First-principles data

* SrZnSbF (space group P4/nmm): HSE06 calculated lowest direct bandgap 0.56 eV